Calculated properties

Zr5Mo (C2/m) by BEEF-vdW -> density of electronic states g(E) within roughly 0.2 eV on either side of the Fermi level 1.362 states/eV per atom
MgHgS2 (P3m1, No. 156), +2.25% uniaxial strain along [1-100] by GGA-PBEsol -> lowest zone-centre optic mode frequency (negative when imaginary) 23.14 cm-1
In2GaSb3 (P3m1, No. 156) by PET-OMat-S (machine-learned potential) (remark: without LO-TO splitting) -> top zone-centre optical mode 191 cm-1
ZrAg4 (I4/m, No. 87) by HSE06 -> volume 18.2 Å³ per atom
filled β-cristobalite-type CsTaN2 by LDA -> lowest zone-centre optic mode frequency (negative when imaginary) -133.0 cm-1
IrPS (P2_13, No. 198) by HSE06 -> volume 14.9 Å³ per atom
Ag2ZnGeTe4 (I-4, No. 82), +2.4% shear strain between [100] and [001] by MACE-MPA-0 (machine-learned potential) -> E_strain 1.018 meV atom⁻¹, shear stress 0.427 GPa
Sr4PbSe5 (I4/m) by r²SCAN -> volume 30.6 Å³ per atom
SrCa2As2 (P-3m1, No. 164), on the lattice of SrCa2P2 by DD-RSH-CAM -> theoretical Eg 2.37 eV
Ta2NbMoP4 (P3m1) by HSE06 -> volume 15.2 Å³ per atom
V2NbRu (P4/mmm) by r2SCAN+SOC -> volume 14.3 Å³ per atom
Cs2HgPbSe4 (I-4, No. 82) by SOGGA11 -> lowest zone-centre optic mode frequency (negative when imaginary) 25.87 cm-1